DFT results

Crystal, Space group, System, Theory, Result, measured
Li2Si2O5·10H2O, Cc, -, r2SCAN+rVV10, bulk modulus 23 GPa, -
IrTaO5, Pnma, -, r2SCAN+rVV10, maximum local moment m_max 0.34 μ_B; Js 0.00 T; magnitude of the spin polarisation P at the Fermi energy 0.00 %; energetic preference for ferromagnetism over the lowest-lying alternative ordering -7 meV per magnetic atom, -
SrCrTiO6 (strontium chromium titanium oxide), P-1, -, r²SCAN, magnetic moment 0.00 μB per atom, -
BaPbCr2O5, Pnma, -, r2SCAN+U, formation energy from the elements -2.27 eV atom⁻¹, -
intermetallic Co4Ni, I4/m, -, r²SCAN, atomic volume 10.7 Å^3/atom, -
intermetallic Pa2CoAl3, P6_3/mmc, without spin polarization, r²SCAN, ρ 9.22 g/cc; cohesive energy (E_coh) 5.03 eV atom⁻¹; density of states at the Fermi level 0.553 per eV per atom, -
AlMo3O6 (aluminum molybdenum oxide), R-3, -, r2SCAN+U, maximum local moment m_max 1.72 μ_B; Js 0.00 T; energetic preference for ferromagnetism over the lowest-lying alternative ordering -317 meV per magnetic atom, -
CuGaO2 (copper gallium oxide), Pna2_1, -, r2SCAN+U+rVV10, ρ 5.86 g/cc; energy above the convex hull of competing phases 140 meV/atom, CuGaO2 (R-3m): density = 6.034 g/cm³ (X-ray)